Simulation summary

Q: What does RPBE//rev-vdW-DF2 give for C2H2(ads) → CHC(ads) + H(ads) on Si-terminated C54-phase TiSi2(111)?
A: The activation barrier relative to the adsorbed reactant is 1.93 eV and the transition-state energy relative to the gas-phase reactant is 0.08 eV.

Q: What does ωB97M-V//ωB97X-D3(BJ) give for gaseous AlCl(OEt) (name: chloro(ethoxo)aluminium)?
A: The cation relaxation energy (E_relaxed − E_neutral geometry) is -1.34 eV and the ΔE_relax (anion, neutral geometry → anion geometry) is -0.52 eV.

Task: estimate the PBEsol on r²SCAN+rVV10 geometries result for a polar o-phase (Pca21) Hf0.5Zr0.5O2 (111) film with 5 layers of metal ions and vacuum on both sides (polar axis c, Hf and Zr in alternate planes, in-plane lattice relaxed, with areas as cut, with 1 × (OH⁻ added on the positive face and H⁺ added on the negative face) per 45 Å² cell) (remark: not checked against measurements).
Answer: specific surface energy (mean of both faces, relative to the crystal and free H2O at 0 K) 0.89 J m-2, E − E_ref (ref.: bulk monoclinic P21/c with isolated H2O at 0 K) 306.1 meV per cation, bulk energy of the parent phase with respect to monoclinic P21/c bulk 55.2 meV per cation and total-energy change per pair of compensating surface charges, relative to the bare film, with H2O consumed (negative if favored) -2.414 eV

Q: What does PBE0-D3(BJ)//ωB97X-D3(BJ) give for the gas-phase dissociative electron attachment e⁻ + Hf(MeCp)2Me → Hf(MeCp)Me⁻ + MeCp (remark: not checked against measurements)?
A: The Eth (thermochemical, 0 K) is 4.27 eV.

Task: estimate the r²SCAN+rVV10//rev-vdW-DF2 result for NH3* + Cl* → NH2* + HCl* on TiN(100) (N/Ti termination) (remark: the same calculation in rev-vdW-DF2 missed its lab check; freeing the products takes more than this barrier; a lower minimum lies just before the saddle; no saddle, and the path may rise further; a reactant or product has no intact minimum).
Answer: forward barrier on the proposed reaction coordinate, measured from the reactants adsorbed apart from each other 2.08 eV

Q: What does ωB97M-V//ωB97X-D3(BJ) give for the gas-phase dissociative ionization e⁻ + ZnMe(CH2Ph) → Zn(CH2Ph) + CH3⁺ + 2 e⁻ (remark: not checked against measurements)?
A: The Eth (thermochemical, 0 K) is 12.83 eV.

Q: What does r²SCAN ΔSCF on r²SCAN+rVV10 geometries give for a Hf atom (in Cl3Hf; bonded to 3 Cl, and to Si of the surface) of the adsorbed product of the step Si-H* + HfCl4 → Si-HfCl3* + HCl on H-terminated Si(111) (one H per top-layer Si atom) (adsorption density 0.87 nm⁻²) (remark: its lab check passed, but had no case like this; its calibration, in a metal, may not carry over; the product may have lower forms; less sure, as electrons probably drifted into a level that the hole pulls down; less sure for a transition metal in a compound)?
A: The Hf 4f7/2 BE (vs. E_vac of the adsorbate-free surface, one-point calibration to experiment) is 21.78 eV.

Task: estimate the detailed balance with unit sticking on optB88-vdW//rev-vdW-DF2 result for adsorbed MoF4 on Mo(110) (remark: the same calculation in rev-vdW-DF2 missed its lab check on binding energies).
Answer: log10(k_des/s⁻¹) at 200 °C -26.2, log10(k_des/s⁻¹) at 300 °C -18.3 and log10(k_des/s⁻¹) at 400 °C -12.8